Calculated properties

GGA-PBE run on InGaAl₂As₃Sb [No. 4], 2 + 2 superlattice finished: theoretical band gap = 0.77 eV
r2SCAN+D3(BJ) run on CdBr₂, two-dimensional (2D) nanosheet finished: theoretical band gap = 3.99 eV
HSE run on Mg₃S₂Se [No. 164] finished: theoretical band gap = 2.86 eV
GGA-PBE run on HfV₂TiSi₈ [No. 38] finished: theoretical band gap = 0.00 eV